Simulation summary

Na2MnSiSe4 (P-4), neutral Si vacancy, 32-atom cell by r²SCAN+rVV10 -> net spin magnetisation per cell 0.000 μB, largest atomic spin magnetic moment 3.885 μB
Ag2BiInS4 (Pmn2_1, no. 31), Hg substituting for In (Hg_In), 1/4 substitution by PBEsol (remark: doubtful) -> net spin magnetisation per cell 0.420 μB, largest atomic spin magnetic moment 0.034 μB
Ba5Ta4O15 (P-3m1, no. 164), In substituting for Ta (In_Ta) (3-fold site), 1/4 substitution by r²SCAN -> net spin magnetisation per cell 2 μB, largest atomic spin magnetic moment 0.645 μB
Rb4CuSi2O7 (P-1), neutral O vacancy (site 3 of 4), 28-atom cell by optPBE-vdW -> net spin magnetisation per cell 2.001 μB, largest atomic spin magnetic moment 0.529 μB
ferroelectric LiNbO3 (R3c), Se substituting for Nb, 1 in 8 by r²SCAN+D3(BJ) -> net spin magnetisation per cell 1 μB, largest atomic spin magnetic moment 0.146 μB
zinc-blende ZnS (F-43m), As substituting for Zn, 1 in 27 by r²SCAN -> net spin magnetisation per cell 1 μB, largest atomic spin magnetic moment 0.378 μB
Y3MoO6 (R-3, no. 148), vanadium substituting for Mo (site 2 of 2), 1/4 substitution by r²SCAN -> net spin magnetisation per cell 11 μB, largest atomic spin magnetic moment 1.987 μB
cassiterite (tin dioxide), Na substituting for Sn (Na_Sn), with 25% sodium by PBEsol+SOC (remark: doubtful) -> net spin magnetisation per cell 0.001 μB, largest atomic spin magnetic moment 0.000 μB
NaMgIrH6 (F-43m), neutral Na-on-Mg antisite, 36-atom cell by r²SCAN -> net spin magnetisation per cell 1 μB, largest atomic spin magnetic moment 0.132 μB
zirconium silicate (I4_1/amd, no. 141), Ag substituting for Si (Ag_Si), 1/6 substitution by r²SCAN -> net spin magnetisation per cell 1 μB, largest atomic spin magnetic moment 0.311 μB
Cs2SnHgBr6 (Fm-3m, no. 225), neutral vacancy on the Sn sublattice (V_Sn), 40-atom supercell by PBEsol (remark: doubtful) -> net spin magnetisation per cell 0.000 μB
IGZO (R3m, no. 160), Pb substituting for In (Pb_In), 1/4 substitution by AM05 (remark: doubtful: the k-mesh, or the interpolation on it, may be too coarse) -> net spin magnetisation per cell 0.090 μB, largest atomic spin magnetic moment 0.022 μB